Computed values

1. Ni(OH)2 [P-3m1]: derived from the RPA on the spins' coupling (on r²SCAN+U's orbitals) (remark: too small to rank the orders) energy gain of the best antiparallel spin arrangement over parallel alignment in the random phase approximation 0.9 meV per magnetic atom
2. ilmenite-type MnGeO3 [R-3]: derived from the RPA on the spins' coupling (on r²SCAN+U's orbitals) energy gain of the best antiparallel spin arrangement over parallel alignment in the random phase approximation 38 meV per magnetic atom
3. CaVO2 [R-3m]: derived from the RPA on the spins' coupling (on r²SCAN+U's orbitals) energy gain of the best antiparallel spin arrangement over parallel alignment in the random phase approximation 114 meV per magnetic atom
4. LiV3O3F7 [P1]: derived from the RPA on the spins' coupling (on r²SCAN+U's orbitals) (remark: too small to rank the orders) energy gain of the best antiparallel spin arrangement over parallel alignment in the random phase approximation 4.8 meV per magnetic atom
5. MnSnF4 [P-1]: derived from the RPA on the spins' coupling (on r²SCAN+U's orbitals) energy gain of the best antiparallel spin arrangement over parallel alignment in the random phase approximation 9 meV per magnetic atom
6. NiS3O9 [Cc]: derived from the RPA on the spins' coupling (on r²SCAN+U's orbitals) (remark: too small to rank the orders) energy gain of the best antiparallel spin arrangement over parallel alignment in the random phase approximation 0.6 meV per magnetic atom
7. NaMo2(P2O7)2 [P1]: derived from the RPA on the spins' coupling (on r²SCAN+U's orbitals) (remark: too small to rank the orders) energy gain of the best antiparallel spin arrangement over parallel alignment in the random phase approximation 0.0 meV per magnetic atom
8. Ba2InOsO6 [Fm-3m]: derived from the RPA on the spins' coupling (on r²SCAN+U's orbitals) energy gain of the best antiparallel spin arrangement over parallel alignment in the random phase approximation 24 meV per magnetic atom
9. Mn3Sb5O9I3 [P-1]: derived from the RPA on the spins' coupling (on r²SCAN+U's orbitals) energy gain of the best antiparallel spin arrangement over parallel alignment in the random phase approximation 6.9 meV per magnetic atom
10. CdNi2TeO6 [R3]: derived from the RPA on the spins' coupling (on r²SCAN+U's orbitals) energy gain of the best antiparallel spin arrangement over parallel alignment in the random phase approximation 29 meV per magnetic atom
11. defect chalcopyrite MnGa2S4: derived from the RPA on the spins' coupling (on r²SCAN+U's orbitals) (remark: too small to rank the orders) energy gain of the best antiparallel spin arrangement over parallel alignment in the random phase approximation 2 meV per magnetic atom
12. Mg2MnF6 [P-31m]: derived from the RPA on the spins' coupling (on r²SCAN+U's orbitals) (remark: too small to rank the orders) energy gain of the best antiparallel spin arrangement over parallel alignment in the random phase approximation 0.0 meV per magnetic atom
13. MnTaOF5·4H2O [P21]: derived from the RPA on the spins' coupling (on r²SCAN+U's orbitals) (remark: too small to rank the orders) energy gain of the best antiparallel spin arrangement over parallel alignment in the random phase approximation 0.4 meV per magnetic atom
14. SrCuF4 [I4/mcm]: derived from the RPA on the spins' coupling (on r²SCAN+U's orbitals) (remark: too small to rank the orders) energy gain of the best antiparallel spin arrangement over parallel alignment in the random phase approximation 0.0 meV per magnetic atom
15. Mg2VCl6 [C2/m]: derived from the RPA on the spins' coupling (on r²SCAN+U's orbitals) energy gain of the best antiparallel spin arrangement over parallel alignment in the random phase approximation 12 meV per magnetic atom
16. ilmenite-type NiMnO3 [R-3]: derived from the RPA on the spins' coupling (on r²SCAN+U's orbitals) energy gain of the best antiparallel spin arrangement over parallel alignment in the random phase approximation 95 meV per magnetic atom
17. Cu2NiSiO5 [C2/m]: derived from the RPA on the spins' coupling (on r²SCAN+U's orbitals) energy gain of the best antiparallel spin arrangement over parallel alignment in the random phase approximation 2 meV per magnetic atom
18. PbMn2O6 [P-31m]: derived from the RPA on the spins' coupling (on r²SCAN+U's orbitals) energy gain of the best antiparallel spin arrangement over parallel alignment in the random phase approximation 8.9 meV per magnetic atom
19. Sr2MnZrO6 [I4/m]: derived from the RPA on the spins' coupling (on r²SCAN+U's orbitals) energy gain of the best antiparallel spin arrangement over parallel alignment in the random phase approximation 13 meV per magnetic atom
20. CrCl2F [C2/m]: derived from the RPA on the spins' coupling (on r²SCAN+U's orbitals) (remark: too small to rank the orders) energy gain of the best antiparallel spin arrangement over parallel alignment in the random phase approximation 0.2 meV per magnetic atom
21. Co2Sc2O3Se2 [Immm]: derived from the RPA on the spins' coupling (on r²SCAN+U's orbitals) energy gain of the best antiparallel spin arrangement over parallel alignment in the random phase approximation 50 meV per magnetic atom
22. Al2MoF9 [P-3m1]: derived from the RPA on the spins' coupling (on r²SCAN+U's orbitals) (remark: too small to rank the orders) energy gain of the best antiparallel spin arrangement over parallel alignment in the random phase approximation 0.9 meV per magnetic atom
23. TiVO4 [C2221]: derived from the RPA on the spins' coupling (on r²SCAN+U's orbitals) (remark: too small to rank the orders) energy gain of the best antiparallel spin arrangement over parallel alignment in the random phase approximation -1 meV per magnetic atom
24. CaMo2O4 [Fd-3m]: derived from the RPA on the spins' coupling (on r²SCAN+U's orbitals) energy gain of the best antiparallel spin arrangement over parallel alignment in the random phase approximation 139 meV per magnetic atom
25. Ba2Ag2VF12 [P-1]: derived from the RPA on the spins' coupling (on r²SCAN+U's orbitals) energy gain of the best antiparallel spin arrangement over parallel alignment in the random phase approximation 10 meV per magnetic atom
26. rhombohedral LaFeO3: derived from the RPA on the spins' coupling (on r²SCAN+U's orbitals) energy gain of the best antiparallel spin arrangement over parallel alignment in the random phase approximation 215 meV per magnetic atom
27. Li2MnF5 [C2/c]: derived from the RPA on the spins' coupling (on r²SCAN+U's orbitals) energy gain of the best antiparallel spin arrangement over parallel alignment in the random phase approximation 6.7 meV per magnetic atom
28. MgMnTe2 [P-4m2]: derived from the RPA on the spins' coupling (on r²SCAN+U's orbitals) energy gain of the best antiparallel spin arrangement over parallel alignment in the random phase approximation 25 meV per magnetic atom
29. V2SiO4 [Fd-3m]: derived from the RPA on the spins' coupling (on r²SCAN+U's orbitals) energy gain of the best antiparallel spin arrangement over parallel alignment in the random phase approximation 315 meV per magnetic atom
30. Cd2MnTe3 [P3m1]: derived from the RPA on the spins' coupling (on r²SCAN+U's orbitals) energy gain of the best antiparallel spin arrangement over parallel alignment in the random phase approximation 17 meV per magnetic atom